Computed values

HSE06 hybrid DFT predicts that a cadmium atom occupying an indium lattice site (site 2 of 3) in monoclinic ScIn₆AlN₈ (space group C2/m, No. 12) (on 1 of 12 sublattice sites) (remark: doubtful) has a total spin magnetic moment of the cell of 1 μ_B.
DFT (PBEsol) predicts that Fe substituting for Cu in CuAu-ordered CuInS2 (space group P-4m2) (1 in 8) has a total spin magnetic moment of the cell of 3.074 μ_B and a maximum local spin moment of 2.555 μ_B.
r2SCAN meta-GGA predicts that a neutral Mg vacancy (site 2 of 2) in MgZn2O3 (space group Pm) (24-atom cell) has a total spin magnetic moment of the cell of 2 μ_B and a maximum local spin moment of 0.438 μ_B.
r2SCAN meta-GGA predicts that a neutral barium vacancy in monoclinic BaO₆Br₂ (space group C2/c, No. 15) (supercell of 36 atoms) has a total spin magnetic moment of the cell of 2 μ_B and a maximum local spin moment of 0.135 μ_B.